Simulation summary

formula; space group; system; theory; remark; E_vac − E_VBM [eV]; experimental value
HfTe5; -; S atom occupying a Te lattice site (next to 2 Hf and 1 Te) in a sheet, dopant: S, 5%; HSE06; doubtful: the k-points may have missed a band edge, or a crossing of bands; 4.44; -
Bi2InSbS2Te4; -; sheet; HSE06; doubtful; 5.62; -
GeSiO4; I41md, tetragonal; (110)-oriented surface, 4.3 Å thick; PBEsol; -; 8.68; -
HfZrS4; C2/m, monoclinic; sheet, layer count 3; LDA; -; 6.49; -
Ge2N2O; Cmc21, orthorhombic; (010)-oriented surface, 5.8 Å thick; HSE06@PBE; -; 7.26; -
SnSeS; -; sheet; HSE06; -; 6.62; -
InGa2Al2As5; I-4m2, tetragonal; (100)-oriented surface, 6.1 Å thick; revPBE+D3(BJ); -; 4.75; -
YOI; P4/nmm, tetragonal; sheet, layer count 2; PBE+D3(BJ); -; 6.24; -
stishovite (SiO2); -; (110)-oriented surface, 8.9 Å thick; r2SCAN+D4; -; 8.09; SiO2 (amorphous): ionisation energy = 9.4 eV
CrBr3; -; sheet; PBEsol; -; 6.12; -
Ta2O5; Cmmm; (010) surface, 13.0 Å film; HSE06@PBE; -; 6.82; -
NaC; I41/acd, tetragonal; (110)-oriented surface, 9.6 Å thick; PBE; -; 4.88; -